We ran BLYP on pyrite-type MgSe2 and found that its calculated bandgap is 1.65 eV.